First-principles data

crystal  symmetry  case  functional  remark  result  experimental value
ZrMo$_2$O$_8$ (zirconium molybdate)  -  2D sheet, biaxial in-plane strain ε = +0.5%  PBE  doubtful  hole mass (harmonic mean over directions) 5.753 m_e  -
Zn3S2Se  I-4m2  -  LDA  -  hole mass (harmonic mean over directions) 0.306 m_e  -
Ga4Al2PAs5  Cm  -  PW91  -  hole mass (harmonic mean over directions) 0.123 m_e  -
C (carbon)  Fd-3m  at a pressure of 4 GPa  r2SCAN  -  hole mass (harmonic mean over directions) 0.319 m_e  C (diamond, Fd-3m) at ambient pressure: hole mass = 1.1 m_e (300 K)
K$_2$AgAlCl$_6$  Fm-3m  -  LDA  doubtful  hole mass (harmonic mean over directions) 0.991 m_e  -
K$_4$SnS$_4$  P-43m  -  PBE  doubtful  hole mass (harmonic mean over directions) 5.958 m_e  -
rocksalt lithium chloride  Fm-3m  biaxially strained by +2% in the (001) plane  PBEsol  doubtful  hole mass (harmonic mean over directions) 1.111 m_e  -
α-Bi2O3  P21/c  -  PBEsol  -  hole mass (harmonic mean over directions) 1.258 m_e  -
SrCaPI  Pmm2  -  PBE+D3(BJ)  -  hole mass (harmonic mean over directions) 0.958 m_e  -
ordered In$_{0.5}$Ga$_{0.5}$Se$_{0.5}$Te$_{0.5}$  -  2D sheet, biaxial in-plane strain ε = +2.4%  AM05  -  hole mass (harmonic mean over directions) 0.223 m_e; energy relative to the unstrained cell 7.744 meV/atom; mean in-plane stress, positive in tension 1.362 N/m  -
2H-WSSe  P6$_3$mc  biaxially strained by -1% in the (0001) plane  GFN1-xTB (tight binding)  -  hole mass (harmonic mean over directions) 0.752 m_e; energy relative to the unstrained cell 2.453 meV/atom; mean in-plane stress, positive in tension -2.272 GPa  -
PbTi2SnO6  P4/mmm  -  r2SCAN  -  hole mass (harmonic mean over directions) 0.429 m_e  -
Lu$_3$CuS$_3$Te$_2$  P-62m  biaxially strained by +3% in the (10-10) plane  LDA  doubtful  hole mass (harmonic mean over directions) 1.090 m_e  -
orthorhombic SiS2  Ibam  at 4 GPa  revPBE+D3(BJ)  -  hole mass (harmonic mean over directions) 1.040 m_e  -
3C-silicon carbide  -  uniaxially strained by +1% along [110]  GFN1-xTB (tight binding)  -  hole mass (harmonic mean over directions) 0.724 m_e; energy relative to the unstrained cell 1.217 meV/atom; uniaxial stress, positive in tension 3.464 GPa  unstrained SiC (3C, F-43m): hole mass = 0.45 m_e
ordered Ga$_{0.5}$Al$_{0.5}$P  P-4m2  -2.4% (100) biaxial strain, out-of-plane dimension fixed  LDA  -  hole mass (harmonic mean over directions) 0.275 m_e  -